Calculated properties

## indium phosphide [F-43m], (110) cleavage with H occupying interstitial sites on the fracture plane, H at 2.03 atoms per nm² = 1 per 2 primitive cells of the plane, no net charge, fracture between atomic planes spaced 2.09 Å, In+P-terminated on both sides
DFT-r2SCAN results
remark: on a k-mesh that may miss the band edges
calculated band-gap energy at an unrelaxed cleavage opening of 2.2 Å: 0.00 eV

## amorphous indium gallium zinc oxide with an atomic ratio of In:Ga:Zn = 2:1:2, H atom (neighbours Zn at 1.60 Å (which has 3 O), Ga at 1.77 Å (4 O); nearest O at 2.37 and 2.58 Å) at interstitial H (charge -1; as H on metal; nearest metals Zn at 1.6 Å, Ga at 1.8 Å, In at 2.8 Å, In at 3.1 Å and In at 3.3 Å)
DFT-r2SCAN results
remark: such values missed their lab check, which had only other elements; a learned potential made the glass; usually not the lowest form at this charge
quadrupolar coupling C_Q(²H): 0.064 MHz
η_Q: 0.41